Calculated properties

Within EAM (force field), the Ti-Ta compound Ti₅Ta (P-62m) is found to have a lowest ω_opt(Γ) (< 0 if imaginary) of 92.12 cm^-1.
the lanthanum yttrium gallium nitride La₂YGaN (P4/mmm) was studied in DFT (PBEsol), where its near-Fermi-level density of states (DOS, window half-width ≈ 0.4 eV) equals 0.524 states/eV per atom.
Within r2SCANh+SOC, a Ge dopant on a Si site in hafnium platinum silicide HfPtSi (Pnma) (1 in 8) is found to have a calculated occupied-unoccupied gap of 0.000 eV.
Within DFT (r2SCAN), a (110)-oriented surface of Y-Pt-Pd-In compound YPtPdIn (F-43m) (9.5 Å film) is found to have a near-Fermi-level density of states (DOS, window half-width ≈ 0.2 eV) of 0.493 states/eV per atom.
An atomically thin sheet of AcFBrI (R3m) (2 layers) was studied in r2SCAN+D3(BJ), where its mean NN distance equals 2.927 Å, its z_max − z_min of the atomic positions equals 11.79 Å and its average interlayer distance d equals 7.527 Å.
Within optB86b-vdW, the Ca-Sr-Pd compound CaSr₃Pd (Fmm2) is found to have a near-Fermi-level density of states (DOS, window half-width ≈ 0.4 eV) of 0.716 states/eV per atom.
Within HSE12, an atomically thin sheet of hafnium tin platinum selenide Hf₂Sn₂PtSe₁₀ is found to have a CBM depth below vacuum of 4.72 eV.
Ga₃Al₂N₂P₃ (Cm) was studied in DFT (r2SCAN), where its enthalpy of formation equals -0.59 eV/atom.